Calculated properties

crystal & symmetry & system & functional & result \\
\hline
TlGaSe₂ & I4/mcm, #140 & (100) surface, t_film = 4.0 Å & evGW0@PBEsol & theoretical minimum direct band gap 2.588 eV \\
Sc₄GaAlN₂ & P6̄m2, #187 & (112̄0) surface, t_film = 4.8 Å & r2SCAN+SOC & workfunction 3.19 eV \\